Calculated properties

transition-state theory on optB88-vdW//r²SCAN+rVV10 gives the reaction [C4H10O3Si]H* + Hf(NMe2)4 → [C4H10O3Si]Hf(NMe2)3* + HNMe2 (Hf(NMe2)4 = tetrakis(dimethylamido)hafnium) at a full inhibitor layer of butyltrihydroxysilane (bound by Si(nBu)(OH)3 + OH* → SiC4H11O3* + H2O; 4.2 per nm²) on a-HfO$_{2}$ with an OH site density of 6.7 sites/nm² (1.19 nm² cell, gas at 10 Pa) (remark: not checked against measurements; one patch of a glass that a learned potential made; the reference layer relaxed to a lower form; with estimated vibrations) a log₁₀ of the net reaction rate per surface site (s⁻¹) at 150 °C, side reactions ignored of 1.3, a log₁₀ of the net reaction rate per surface site (s⁻¹) at 250 °C, side reactions ignored of -0.1 and a log₁₀ of the net reaction rate per surface site (s⁻¹) at 350 °C, side reactions ignored of -1.0.